Calculated properties

Mg2HgZn2S5 (R3m), constrained to the Mg2HgZn2Se5 lattice / PET-OMat-S (machine-learned potential) (remark: without LO-TO splitting) / top optical phonon: 313 cm⁻¹